First-principles data

We ran GGA-PBEsol on Ti2NaCAs (P4mm) and found that its lowest q = 0 optical phonon frequency ν_opt (minus sign if imaginary) is 117.0 cm-1. We ran GGA-PBEsol on ordered GaAs0.2Sb0.8 (R3m) and found that its a-axis length is 4.266 angstrom, its c lattice constant is 52.19 angstrom, its density is 5.516 g/cm3 and its mean NN distance is 2.586 angstrom.